| crystal | symmetry | system | functional | density of states N(E) averaged over approximately EF ± 0.2 eV [states/eV per atom] | electron spin polarization in an energy window around EF [%] | maximum local spin moment [μ_B] |
|---|---|---|---|---|---|---|
| CoPt₈ | #139 | at a pressure of 15 GPa | HSE06 hybrid DFT | 0.598 | 3.75 | 2.481 |